Computed values

[r2SCAN+rVV10] single-silanol-terminated (101) surface of α-cristobalite SiO₂ with a hydroxyl density of 4.9 nm⁻², etch step (*O)2SnF2 + HF(g) + H2O(g) → (*O)SnF3···*OH + H2O(g) (HF adding across the Sn-O back bond, with H2O as the proton's relay; once the site has reacted with 1 HF; Sn in place of the reacting Si atom; the site also has a dative bond to *OH), 1.63 nm² surface cell (remark: not checked against measurements; a lower adsorbed state, with the proton already passed, may exist): co-adsorption energy of the two reactant molecules (negative if bound) = -1.61 eV
[HSE06-D3(BJ)//r2SCAN+rVV10 with a ωB97M-V cluster correction] Si(111):H (1 H per top Si), etch step (*Si)Si(OH)3 + H2O(g) + NH3(g) → *SiH + NH3(g) + Si(OH)4(g) (H2O breaking the last Si-Si back bond, with NH3 as the proton's relay; once the site has reacted with 2 H2O), 1.15 nm² surface cell (remark: not checked against measurements): co-adsorption energy of the two reactant molecules (negative if bound) = -0.96 eV